Calculated properties

Ge4Pb3Si4Sn (P1, No. 1) / HSE / energy of mixing from SnGeSi and PbGeSi in the C2/m structure 3.711 meV/atom